Calculated properties

- Bi2AlS4Cl (space group C2/m, no. 12): DSH theoretical band gap E$_g$ 2.76 eV
- rhombohedral BiZr$_2$As (space group R$\bar{3}$m, no. 166): HSE06 theoretical band gap E$_g$ 0.00 eV
- orthorhombic Ni$_4$PtFe$_3$ (space group Pmmm, no. 47), +1% strain applied along the [100] axis: EAM (force field) mean atomic volume 11.3 Å³ per atom
- orthorhombic GaCu$_3$Pd$_4$ (space group Pmmm, no. 47): GGA-PBEsol density 10.78 g/cm^3, avg. NN distance r$_{NN}$ 2.575 angstrom